r2SCAN predicts that AlB2-type magnesium diboride (space group P6/mmm) (remark: without LO-TO splitting) has a highest phonon wavenumber at q = 0 (without LO–TO splitting) of 709 cm⁻¹. r2SCAN predicts that Cu2HgIn2S5 (space group Cm) (remark: without LO-TO splitting) has a highest phonon wavenumber at q = 0 (without LO–TO splitting) of 337 cm⁻¹. r2SCAN gives Sr7Ru6O21 (space group R3) (remark: has imaginary modes; without LO-TO splitting) a highest phonon wavenumber at q = 0 (without LO–TO splitting) of 784 cm⁻¹. r2SCAN predicts that In2SnMoO8 (space group Cmmm) (remark: has imaginary modes; without LO-TO splitting) has a highest phonon wavenumber at q = 0 (without LO–TO splitting) of 803 cm⁻¹. r2SCAN gives Ca2NbWN5 (space group Cmc21) (remark: without LO-TO splitting) a highest phonon wavenumber at q = 0 (without LO–TO splitting) of 940 cm⁻¹. r2SCAN+rVV10 predicts that CdGa4Sb4S (space group R3m) (remark: without LO-TO splitting) has a highest phonon wavenumber at q = 0 (without LO–TO splitting) of 333 cm⁻¹. r2SCAN predicts that MnV3S8 (space group P63mc) (remark: without LO-TO splitting) has a highest phonon wavenumber at q = 0 (without LO–TO splitting) of 424 cm⁻¹. r2SCAN+U predicts that Cr2MoSiO6 (space group P1) (remark: without LO-TO splitting) has a highest phonon wavenumber at q = 0 (without LO–TO splitting) of 763 cm⁻¹.